Simulation summary

Ni4Au3 (I4/mmm) was studied in r2SCAN, where its C11 equals 232 GPa, its C12 equals 149 GPa, its C13 equals 165 GPa, its C33 equals 176 GPa, its C44 equals 58.1 GPa and its C66 equals 57.4 GPa.
Ca6ZnGa5 (Cmmm) was studied in r2SCAN, where its resistivity × MFP, worst axis equals 16.9 ×10⁻¹⁶ Ω m².